DFT results

monoclinic HfO₂ (No. 14), Al(Hf)-V(O), charge 0, spin 1/2, on the O site with 3 Hf at a mean 2.08 Å, about C1 symmetry, nucleus: O with 1 Al at 1.84 Å and 2 Hf at 2.04 to 2.14 Å, 4.02 Å from the atom with the most spin; HSE06; p contribution to the site's PAW-sphere spin magnetisation: 0.006 electrons
ordered Hf₀.₅Zr₀.₅O₂ (No. 7), Al(Hf) center, polar orthorhombic phase, Hf and Zr in alternate (001) planes, charge +1, spin 1, about C1 symmetry, nucleus: O with 1 Al at 1.94 Å, 1 Zr at 2.41 Å and 1 Hf at 2.57 Å, with the most spin; HSE06 (remark: a lower, rearranged state exists); p contribution to the site's PAW-sphere spin magnetisation: 0.719 electrons
MgO (No. 225), N(O) center, charge 0, spin 1/2, about D3d symmetry, nucleus: N with 6 Mg at 2.13 to 2.14 Å, part of the defect and with the most spin; HSE06; p contribution to the site's PAW-sphere spin magnetisation: 0.504 electrons
hexagonal GaN, Si(Ga)-V(Ga), charge 0, spin 1, about C1 symmetry, nucleus: N with 3 Ga at 1.92 to 1.93 Å, with the most spin; HSE06 (remark: the ground state is unsure); p contribution to the site's PAW-sphere spin magnetisation: 0.539 electrons
theta-Al₂O₃ (No. 12), V(Al) center, charge +1, spin 1, on the Al site with 4 O at a mean 1.77 Å, about C1 symmetry, nucleus: O with 2 Al at 1.89 to 1.90 Å, with the most spin; HSE06 (remark: the state is in doubt); p contribution to the site's PAW-sphere spin magnetisation: 0.713 electrons
sinoite (Si₂N₂O), B(Si)-V(N), charge -1, spin 1/2, about C1 symmetry, nucleus: N with 3 Si at 1.71 to 1.83 Å, 3.2 Å from the atom with the most spin; HSE06 (remark: this charge is never the stable one); p contribution to the site's PAW-sphere spin magnetisation: 0.019 electrons
α-quartz SiO₂, C(Si)-Ge(Si), charge +1, spin 1/2, about C1 symmetry, nucleus: O with 2 Si at 1.60 to 1.62 Å, 2.57 Å from the atom with the most spin; HSE06; p contribution to the site's PAW-sphere spin magnetisation: 0.046 electrons
β-Si3N4 (P63/m), Fe on Si's site, charge +1, spin 5/2, about Cs symmetry, nucleus: N with 2 Si at 1.70 to 1.72 Å and 1 Fe at 1.84 Å, 1.84 Å from the atom with the most spin, mean of 2 alike; HSE06 (remark: a state with opposed spins is lower; not HSE06's ground state); p contribution to the site's PAW-sphere spin magnetisation: 0.074 electrons
rutile (TiO₂), Ga(Ti) center, charge 0, spin 1/2, about C1 symmetry, nucleus: O with 1 Ga at 2.04 Å and 2 Ti at 2.14 Å, with the most spin; HSE06; p contribution to the site's PAW-sphere spin magnetisation: 0.710 electrons
ZnGaInO₄ (No. 10), Oᵢ center, Ga and Zn ordered in rows, charge -1, spin 1/2, about Cs symmetry, nucleus: O with 1 Ga at 1.82 Å, 1 O at 2.08 Å, 2 Zn at 2.15 to 2.17 Å and 1 In at 2.31 Å, 2.08 Å from the atom with the most spin; HSE06 (remark: this charge is never the stable one; the state is in doubt); p contribution to the site's PAW-sphere spin magnetisation: 0.394 electrons
hexagonal BN, V(N) center, at the measured lattice, charge 0, spin 1/2, about Cs symmetry, nucleus: N with 3 B at 1.44 to 1.48 Å, 2.81 Å from the atom with the most spin, mean of 2 alike; HSE06; p contribution to the site's PAW-sphere spin magnetisation: -0.002 electrons
monoclinic ZrO2 (P21/c), La on Zr's site, charge +2, spin 3/2, about C1 symmetry, nucleus: O with 2 Zr at 2.06 to 2.24 Å, 1 O at 2.31 Å and 1 La at 2.37 Å, 6.0 Å from the atom with the most spin, mean of 2 alike; HSE06 (remark: a lower, rearranged state exists); p contribution to the site's PAW-sphere spin magnetisation: 0.434 electrons
wurtzite ZnO (P63mc), interstitial O, charge +1, spin 1/2, about C1 symmetry, nucleus: O with 4 Zn at 1.93 to 1.99 Å, 2.7 Å from the atom with the most spin; HSE06; p contribution to the site's PAW-sphere spin magnetisation: 0.013 electrons